Simulation summary

The platinum–tin complex (Pt$_\text{Si}$–Sn$_\text{Si}$) in Si (total magnetic moment 1 μB for q = +1 and 0 μB for q = 0) was studied in HSE06 (remark: the spin is unsure; such barriers missed their lab check, and real ones can be far lower), where its Marcus barrier for conduction-band electron capture by the +1 charge state equals 0.68 eV and its E$_{b}$ (Marcus), hole capture, q = 0 equals 0.06 eV.
Within r²SCAN, interstitial hydrogen (H$_\text{i}$) in baddeleyite-type HfO$_{2}$ (total magnetic moment 1 μB for q = 0 and 0 μB for q = -1) (remark: one charge is never the lowest (negative U); the host also self-traps holes; such barriers missed their lab check, and real ones can be far lower) is found to have an E$_{b}$ (Marcus), hole capture, q = -1 of 0.01 eV.
A substitutional palladium impurity at the silicon site (Pd$_\text{Si}$) in alpha-quartz SiO$_{2}$ (N↑ − N↓ equivalent to 2 μB at q = 0 and 1 μB at q = -1, higher-lying local minimum at q = -1) was studied in HSE06 (remark: the spin is unsure; a lower state was found; such barriers missed their lab check, and real ones can be far lower), where its E$_{b}$ (Marcus), hole capture, q = -1 equals 0.72 eV.
A lattice vacancy (V$_\text{C}$) in C (Fd-3m) (total magnetic moment 3 μB for q = -1 and 2 μB for q = -2) was studied in HSE06 (remark: such barriers missed their lab check, and real ones can be far lower), where its Marcus barrier for conduction-band electron capture by the -1 charge state equals 0.44 eV.
Within HISS, substitutional silver (Ag$_\text{Ge}$) in Ge (total magnetic moment 2 μB for q = -1 and 1 μB for q = -2) (remark: the spin is unsure; such barriers missed their lab check, and real ones can be far lower) is found to have a Marcus barrier for conduction-band electron capture by the -1 charge state of 0.20 eV.
Within HISS, the indium vacancy (V$_\text{In}$) in bixbyite In$_{2}$O$_{3}$ (In site, CN = 6 (O), d$_{avg}$ = 2.19 Å, M = 0 μB (q = -1), 1 μB (q = -2), metastable at q = -1) (remark: one charge is never the lowest (negative U); a lower electronic state was found; one vibration describes it poorly; the host also self-traps holes; from an extrapolated curve; such barriers missed their lab check, and real ones can be far lower) is found to have an E$_{b}$ (Marcus), hole capture, q = -2 of 0.07 eV.
Interstitial Fe in 4H-SiC (P63mc) (net spin 0 μB at charge +2 and 1 μB at charge +1, in a metastable form at charge +1) was studied in r²SCAN (remark: such barriers missed their lab check, and real ones can be far lower), where its Marcus barrier for conduction-band electron capture by the +2 charge state equals 1.18 eV, its classical hole capture barrier at charge +1 from the configuration coordinate diagram equals 0.21 eV and its E$_{b}$ (Marcus), hole capture, q = +1 equals 0.23 eV.
A substitutional ruthenium impurity at the zirconium site (Ru$_\text{Zr}$) in monoclinic ZrO$_{2}$ (P2$_{1}$/c) (total magnetic moment 2 μB for q = 0 and 1 μB for q = -1) was studied in r²SCAN (remark: the host also self-traps holes; such barriers missed their lab check, and real ones can be far lower), where its E$_{b}$ (Marcus), hole capture, q = -1 equals 0.76 eV.
Within DD-r2SCAN, the aluminum vacancy (V$_\text{Al}$) in α-Al$_{2}$O$_{3}$ (R-3c) (total magnetic moment 3 μB for q = 0 and 2 μB for q = -1) (remark: the spin is unsure; the carrier changes its orbital on the way; such barriers missed their lab check, and real ones can be far lower) is found to have an E$_{b}$ (Marcus), hole capture, q = -1 of 0.18 eV.
Within DD-r2SCAN, Pt on Hf's site in HfZrO4 (Pc) (net spin 0 μB at charge 0 and 1 μB at charge -1) (remark: such barriers missed their lab check, and real ones can be far lower) is found to have a Marcus barrier for conduction-band electron capture by the 0 charge state of 0.30 eV.
N on O's site in β-Ga2O3 (C2/m) (on the O site with 3 Ga neighbours at a mean 1.91 Å, net spin 1 μB at charge +4 and 0 μB at charge +3) was studied in r²SCAN (remark: it has rearranged away from the named sites; the same atoms are lower as another defect; one charge is never the lowest (negative U); the spin is unsure; the host also self-traps holes; from an extrapolated curve; such barriers missed their lab check, and real ones can be far lower), where its E$_{b}$ (Marcus), hole capture, q = +3 equals 0.29 eV.
Within HISS, a substitutional boron impurity at the silicon site (B$_\text{Si}$) in beta-Si$_{3}$N$_{4}$ (P6$_{3}$/m) (total magnetic moment 1 μB for q = 0 and 0 μB for q = -1) (remark: such barriers missed their lab check, and real ones can be far lower) is found to have an E$_{b}$ (Marcus), hole capture, q = -1 of 0.01 eV.
A substitutional germanium impurity at the nitrogen site (Ge$_\text{N}$) in AlN (aluminum nitride) (total magnetic moment 2 μB for q = +1 and 1 μB for q = 0) was studied in HSE06 (remark: the carrier changes its orbital on the way; such barriers missed their lab check, and real ones can be far lower), where its Marcus barrier for conduction-band electron capture by the +1 charge state equals 2.00 eV and its E$_{b}$ (Marcus), hole capture, q = 0 equals 0.75 eV.
Within r²SCAN, the vacancy–hydrogen complex (V$_\text{Ga}$–H$_\text{i}$) in GaN (gallium nitride) (total magnetic moment 2 μB for q = 0 and 1 μB for q = -1) (remark: the spin is unsure; such barriers missed their lab check, and real ones can be far lower) is found to have a Marcus barrier for conduction-band electron capture by the 0 charge state of 0.93 eV and an E$_{b}$ (Marcus), hole capture, q = -1 of 0.17 eV.
A substitutional phosphorus impurity at the gallium site (P$_\text{Ga}$) in GaAs (gallium arsenide) (total magnetic moment 0 μB for q = +2 and 1 μB for q = +1) was studied in HSE06 (remark: such barriers missed their lab check, and real ones can be far lower), where its Marcus barrier for conduction-band electron capture by the +2 charge state equals 0.25 eV, its classical hole capture barrier at charge +1 from the configuration coordinate diagram equals 0.40 eV and its E$_{b}$ (Marcus), hole capture, q = +1 equals 0.37 eV.
P on O's site in MgO (Fm-3m) (net spin 2 μB at charge +1 and 1 μB at charge 0) was studied in r²SCAN (remark: the carrier changes its orbital on the way; such barriers missed their lab check, and real ones can be far lower), where its E$_{b}$ (Marcus), hole capture, q = 0 equals 0.07 eV.
Within HSE06, a substitutional cobalt impurity at the silicon site (Co$_\text{Si}$) in zinc-blende SiGe (ordered alloy, total magnetic moment 1 μB for q = 0 and 2 μB for q = -1) (remark: may be a broken-symmetry spin state; the carrier changes its orbital on the way; such barriers missed their lab check, and real ones can be far lower) is found to have a Marcus barrier for conduction-band electron capture by the 0 charge state of 1.69 eV and an E$_{b}$ (Marcus), hole capture, q = -1 of 0.21 eV.